Formula & Space group & System & Theory & V/N [Å3/atom] \\
\hline
C$_{4}$H$_{6}$N$_{2}$Se$_{4}$ & P$\bar{1}$, No. 2 & at 1 GPa & r2SCAN+D3(BJ) & 13 \\
KBaBi & P$\bar{6}$2m, No. 189 & - & r²SCAN & 43 \\